{"compound": "Mg4La2AuAg", "space_group": "Amm2, No. 38", "system": "ordering with Amm2 symmetry, 67% of pairs unlike", "method": "MS-PBEl", "average DOS within approximately ±0.4 eV of the Fermi level [states/eV per atom]": 0.630}
{"compound": "Ni4Cu5Sn3", "space_group": "P3m1, No. 156", "system": "ε_biax = +1% in the (11-20) plane, all other strains zero", "method": "HSE", "average DOS within approximately ±0.4 eV of the Fermi level [states/eV per atom]": 0.332, "E_strain [meV atom⁻¹]": 2.617, "average of the two in-plane principal stresses (tension taken as positive) [GPa]": 3.027}
{"compound": "V9O17", "space_group": "P-1", "system": "+0.75% biaxial strain in the (001) plane", "method": "LDA", "remark": "doubtful: the cells may differ in a second way, such as a distortion that only some of them made, so their differences needn't come from the stated change", "average DOS within approximately ±0.4 eV of the Fermi level [states/eV per atom]": 0.591, "maximum local spin moment [μB]": 1.309}
{"compound": "Ce2PdIn8", "space_group": "P4/mmm, No. 123", "system": "uniaxial strain ∥ [100]: +1.5%", "method": "r²SCAN", "average DOS within approximately ±0.4 eV of the Fermi level [states/eV per atom]": 0.636, "spin polarization near the Fermi level [%]": 34.53, "maximum local spin moment [μB]": 0.905}
{"compound": "AlGa3Sn4S4", "space_group": "Pm", "system": "at 4.5 GPa", "method": "HSE", "remark": "doubtful: the cells may differ in a second way, such as a distortion that only some of them made, so their differences needn't come from the stated change", "average DOS within approximately ±0.4 eV of the Fermi level [states/eV per atom]": 0.213}
{"compound": "B7N5P2", "space_group": "R3m", "method": "BEEF-vdW", "average DOS within approximately ±0.4 eV of the Fermi level [states/eV per atom]": 0.050}
{"compound": "Ir2Ga5", "space_group": "C2/c, No. 15", "system": "uniaxial strain ∥ [010]: -2%", "method": "HSE", "average DOS within approximately ±0.4 eV of the Fermi level [states/eV per atom]": 0.134, "E_strain [meV atom⁻¹]": 4.077, "uniaxial stress σ (positive in tension) [GPa]": -4.051}
{"compound": "Co5Pd2", "space_group": "Immm, No. 71", "system": "moments aligned ferromagnetically", "method": "GGA-PBEsol", "average DOS within approximately ±0.4 eV of the Fermi level [states/eV per atom]": 1.064, "spin polarization near the Fermi level [%]": -62.91, "maximum local spin moment [μB]": 1.788}
{"compound": "HfScRu", "space_group": "Pmmm", "method": "GGA-PBEsol", "average DOS within approximately ±0.4 eV of the Fermi level [states/eV per atom]": 0.799}
{"compound": "HfTi2Zn2Al2", "space_group": "C2/m, No. 12", "system": "ε_biax = +2.25% in the (001) plane", "method": "rev-vdW-DF2", "remark": "doubtful: the average over energy may be far from the value at the Fermi level itself, and can even change the other way", "average DOS within approximately ±0.4 eV of the Fermi level [states/eV per atom]": 0.783}
{"compound": "IrCr2AsO8", "space_group": "Cmmm, No. 65", "method": "r²SCAN", "remark": "doubtful", "average DOS within approximately ±0.4 eV of the Fermi level [states/eV per atom]": 0.207, "spin polarization near the Fermi level [%]": 87.55, "maximum local spin moment [μB]": 2.619}
{"compound": "NaLiAgF6", "space_group": "P-31c, No. 163", "method": "mBEEF", "remark": "doubtful: the average over energy may be far from the value at the Fermi level itself, and can even change the other way", "average DOS within approximately ±0.4 eV of the Fermi level [states/eV per atom]": 0.613}
{"compound": "Ir4Mn", "space_group": "C2/m, No. 12", "method": "r²SCAN", "average DOS within approximately ±0.4 eV of the Fermi level [states/eV per atom]": 0.800, "maximum local spin moment [μB]": 3.552}
{"compound": "manganese germanium nitride (MnGeN2)", "space_group": "R-3m, No. 166", "method": "r²SCAN", "remark": "not the ground state", "average DOS within approximately ±0.4 eV of the Fermi level [states/eV per atom]": 0.210, "maximum local spin moment [μB]": 2.861, "expt.": "MnGeN2 (Pna21): ordered moment 3.5 μB (for Mn, 298 K)"}
{"compound": "Mn3ZnC2", "space_group": "P63/mmc, No. 194", "system": "collinear AFM, moments changing sign from one (11-20) plane to the next", "method": "GGA-PBEsol", "average DOS within approximately ±0.4 eV of the Fermi level [states/eV per atom]": 0.770, "maximum local spin moment [μB]": 1.744, "ΔE vs. FM start [meV per Mn atom]": 102.5}
{"compound": "C20H20AsF6O4S12", "space_group": "P-1, No. 2", "system": "3 GPa", "method": "HSE06+D3(BJ)", "average DOS within approximately ±0.4 eV of the Fermi level [states/eV per atom]": 0.053}
{"compound": "Au2Cu", "space_group": "Cmmm, No. 65", "method": "GGA-PBEsol", "average DOS within approximately ±0.4 eV of the Fermi level [states/eV per atom]": 0.274, "total-energy difference E − E(ordered I4/mmm) [meV atom⁻¹]": 17.62}
{"compound": "Ba2AgAl2O6", "space_group": "C2/m, No. 12", "method": "GGA-PBEsol", "average DOS within approximately ±0.4 eV of the Fermi level [states/eV per atom]": 0.183}
{"compound": "FeIr2Zn", "space_group": "P4/mmm, No. 123", "system": "ε_biax = +3% in the (001) plane, all other strains zero", "method": "WC", "average DOS within approximately ±0.4 eV of the Fermi level [states/eV per atom]": 0.846, "maximum local spin moment [μB]": 2.642}
{"compound": "MnGaSn", "space_group": "I4/mmm, No. 139", "system": "moments aligned ferromagnetically", "method": "MN15-L", "average DOS within approximately ±0.4 eV of the Fermi level [states/eV per atom]": 0.407, "spin polarization near the Fermi level [%]": -30.25, "maximum local spin moment [μB]": 3.642}
{"compound": "Nb4WSe10", "space_group": "R3m", "system": "+3% biaxial strain in the (0001) plane, other dimensions held", "method": "GFN1-xTB (tight binding)", "average DOS within approximately ±0.4 eV of the Fermi level [states/eV per atom]": 0.874}
{"compound": "BaCrF6", "space_group": "Fm-3m, No. 225", "system": "↑↑ spin arrangement", "method": "HSE", "remark": "doubtful: the run may have ended in a false, metastable or unconverged electronic or spin state", "average DOS within approximately ±0.4 eV of the Fermi level [states/eV per atom]": 0.348, "spin polarization near the Fermi level [%]": 100, "maximum local spin moment [μB]": 1.708}
{"compound": "Hf4TeS", "space_group": "P-6m2", "system": "P-6m2 order with 50% unlike pairs", "method": "HSE", "average DOS within approximately ±0.4 eV of the Fermi level [states/eV per atom]": 0.334}
{"compound": "Ca2CoNi3", "space_group": "C2/m, No. 12", "system": "+3.6% [010] uniaxial strain, lateral dimensions fixed", "method": "HSE", "average DOS within approximately ±0.4 eV of the Fermi level [states/eV per atom]": 0.331, "spin polarization near the Fermi level [%]": -18.03, "maximum local spin moment [μB]": 1.933}
{"compound": "Ga3Al5N7Sb", "space_group": "P3m1, No. 156", "method": "vdW-DF2", "average DOS within approximately ±0.4 eV of the Fermi level [states/eV per atom]": 0.081}
{"compound": "LaY3Ag4O4", "space_group": "I4mm, No. 107", "method": "SCAN", "average DOS within approximately ±0.4 eV of the Fermi level [states/eV per atom]": 0.191}
{"compound": "KIrAu3C6N6", "space_group": "P312, No. 149", "method": "vdW-DF2", "average DOS within approximately ±0.4 eV of the Fermi level [states/eV per atom]": 0.371}
{"compound": "HfZr2VTe8", "space_group": "C2/m, No. 12", "method": "LDA", "average DOS within approximately ±0.4 eV of the Fermi level [states/eV per atom]": 0.477, "spin polarization near the Fermi level [%]": 42.71, "maximum local spin moment [μB]": 1.757}
{"compound": "iron (Fe)", "space_group": "Fm-3m, No. 225", "system": "uudd state", "method": "PBEsol+SOC", "average DOS within approximately ±0.4 eV of the Fermi level [states/eV per atom]": 1.355, "maximum local spin moment [μB]": 1.236, "maximum absolute m_orb over all atomic sites [μB]": 0.035, "energy difference E − E(ferromagnetic start) [meV per Fe atom]": -25.13, "expt.": "Fe (fcc, Fm-3m): ordered moment 0.7 μB (for Fe, metastable fcc phase)"}
{"compound": "Ta2VRu3", "space_group": "P63/mmc, No. 194", "method": "optB88-vdW", "average DOS within approximately ±0.4 eV of the Fermi level [states/eV per atom]": 1.076}
{"compound": "Ti4GaC3 MAX phase", "system": "ε_biax = +2% in the (0001) plane, all other strains zero", "method": "r²SCAN", "average DOS within approximately ±0.4 eV of the Fermi level [states/eV per atom]": 0.248, "E_strain [meV atom⁻¹]": 14.08, "average of the two in-plane principal stresses (tension taken as positive) [GPa]": 9.196}
{"compound": "CrRh2S4", "space_group": "Fd-3m", "method": "r²SCAN", "remark": "doubtful: the average over energy may be far from the value at the Fermi level itself, and can even change the other way", "average DOS within approximately ±0.4 eV of the Fermi level [states/eV per atom]": 0.580}